First-principles data

B-Ta₂O₅, tantalum-site cerium, each chemical potential set to the energy per atom of the pure element
functional: rev-vdW-DF2 with HSE06 band edges
remark: not checked against measurements
formation energy ΔEf with the Fermi level at the center of the bandgap: 0.68 eV
stable charge state q at midgap EF: -1 e

bare TiN(100), reaction [C4H7O]* + Mo(PhEt)2 → [C4H7O]Mo(PhEt)* + PhEt (Mo(PhEt)2 = bis(ethylbenzene)molybdenum) at a full inhibitor layer of butanal (bound by butanal → C4H7O* + ½ H2; 5.6 per nm²), 1.78 nm² cell, gas at 10 Pa
functional: transition-state theory on optB88-vdW//r2SCAN+rVV10
remark: not checked against measurements; a higher saddle may lie on the way; from a constrained structure, not a true saddle; with estimated vibrations
log10 γ (γ = reaction probability per collision) at 250 °C: -42.5

W on In's site with added H near the interface of amorphous HfO2 on amorphous In3GaZn2O8, 3.0 Å into the amorphous In3GaZn2O8 from interface 1
functional: HISS
remark: one site in one model; shallow levels aren't counted; the passivant doesn't stay bonded at the defect
most stable defect charge state with the Fermi energy at the amorphous In₃GaZn₂O₈ valence-band edge: 4 e
stable charge state with the Fermi level at the conduction band minimum of a-In₃GaZn₂O₈: 1 e

amorphous WO3 with 4.1 OH per nm² (a model of tungsten's native oxide), reaction C2H5O* + H* → EtOH at a full inhibitor layer of ethanol (bound by EtOH + OH* → C2H5O* + H2O; 3.4 per nm²), 1.46 nm² cell
functional: HSE06-D3(BJ)//r2SCAN+rVV10
remark: r2SCAN+rVV10 missed its lab check on layers' densities and losses; may be too low, as electrons probably enter the slab's coarsely sampled conduction band; one patch of a glass that a learned potential made
kinetic barrier: 0.30 eV
energy of reaction to the adsorbed products: 0.23 eV
reaction energy with products at infinite separation: 2.03 eV
reaction energy for desorption of the gaseous product: 1.80 eV

gaseous BHI⁺, singlet, cation of: hydridoiodoboron
functional: ωB97X-D3(BJ)
zero-point vibrational energy: 0.313 eV

Ta (space group Im3̄m), (110)[11̄1] shear loading, all other σij = 0
functional: r2SCAN
remark: the structure may change to another form before the highest stress
smallest tantalum–tantalum separation at maximum stress between atoms that were neighbours at zero strain: 2.79 Å
length of the longest original Ta–Ta bond at the stress maximum: 3.65 Å

alpha-Al₂O₃, aluminum-site gallium, ground-state configuration in each charge state
functional: DD-r2SCAN
remark: not checked against measurements
transition level ε(+1/0) measured from the VBM: 1.09 eV
linear pressure coefficient of ε(+1/0) − E_VBM: -12 meV/GPa
pressure derivative of the (+1/0) level depth below the conduction-band minimum: 62 meV/GPa

gas-phase dissociation Ga(C5Me5)Me2 → GaMe2 + C5Me5
functional: PBE0-D3(BJ)//ωB97X-D3(BJ)
remark: not checked against measurements
BDE at 0 K: 2.59 eV

cubic Sc2O3 (space group Ia-3), Sb on Sc's site, on the 8a site with 6 O neighbours at a mean 2.12 Å
functional: r2SCAN
Q_Bader(Sb), q = +2: 3.09 e
Q_Bader(Sb), q = 0: 1.99 e

Ni (space group Fm3̄m), adsorbed O* on the (111) facet, O adsorbed at a mid-terrace hcp site, coordinated to 3 terrace Ni atoms, on unreconstructed stepped (557) with 12.0 Å terraces and close-packed, square-microfacet A steps, one O every 7.3 Å along the step direction
functional: PBEsol
height relative to the unrelaxed terrace: 1.17 Å
nearest O–Ni separation: 1.81 Å

antipolar o-ZrO₂ (Pbca) with Ce substituted at 3.12% of the cation sites, zero external stress, random alloy modelled by one Zr₃₁CeO₆₄ SQS
functional: r2SCAN+rVV10
remark: not checked against measurements
relative energy (polar Pca2_1 phase = 0): -12.4 meV per formula unit

amorphous InGaZnO4 (cooled at 270 K/ps), In atom (bonded to 5 O at 2.06 to 2.25 Å), defect-free, quenched sample 5
functional: r2SCAN
remark: such values missed their lab check, which had only other elements; a learned potential made the glass
¹¹⁵In quadrupolar coupling constant C_Q: 189 MHz
EFG asymmetry parameter η: 0.73

c-[C(CH(CH₃)₂)CH₂CH₂CH(CH₃)CH₂CH₂]* → c-[C(CH(CH₃)₂)CH₂CH₂CH(CH₃)CH₂CH]* + H* on Ru(101̄1)
functional: rev-vdW-DF2
r(C···H) of the scissile bond in the transition structure: 1.48 Å
transition-state imaginary-mode wavenumber with immobile slab atoms, sign dropped: 409 cm-1
net charge on the adsorbate at the saddle point (Bader partitioning): -0.10 e
ZPE correction to Ea,fwd: -0.09 eV

one Ag atom on free-standing graphene with a four-atom hole (one C and its three neighbours) whose 6 rim atoms each carry one H
functional: rev-vdW-DF2 on r2SCAN+rVV10 geometries
remark: the same calculation in r2SCAN+rVV10 missed its lab check
E_bind at the most favourable binding site, free-atom reference, positive when bound: 0.69 eV
energy at the penetration transition state, referenced to the free atom: 0.29 eV
most favourable site energy, adatom on the perfect sheet taken as zero: -0.53 eV
energy at the top of the pass-through path measured from the adatom state on the pristine monolayer: 0.46 eV

layer of (001)-oriented m-HfO₂ with an amorphous SiO₂ underlayer, O atom (bonded to 1 Si at 1.61 Å and 2 Hf at 2.26 to 2.29 Å; 4.7 Å from the defect's centre; 0.2 Å into the monoclinic HfO2 from the interface) at an O vacancy with 2 La in place of 2 Hf beside it (charge 0; 0.9 Å into the monoclinic HfO2 from the interface) in a stack
functional: HSE06
remark: one small model of the interface; includes a wider rearrangement of the stack
ground-state intrinsic atomic orbital (IAO) charge on the oxygen atom: -0.89 e

gas-phase dissociative electron attachment e⁻ + ZrMeCl2 → ZrCl2⁻ + CH3
functional: ωB97M-V//ωB97X-D3(BJ)
remark: not checked against measurements
thermodynamic energy threshold E_thr at 0 K: 1.62 eV